Calculated properties

* surface reaction CCH2CH2C* + O* ⟶ CCH2CHC* + OH* on the Ru(0001) slab: rev-vdW-DF2 (remark: this method missed its lab check) activation barrier from the separately adsorbed reactants 1.53 eV
* reaction of adsorbed MoO2Cl2 with adsorbed BH2 to form adsorbed MoO2Cl and BH2Cl on Mo(321): RPBE//rev-vdW-DF2 (remark: only an estimate, as no saddle converged; further bonds break past the saddle) activation barrier from the separately adsorbed reactants 1.56 eV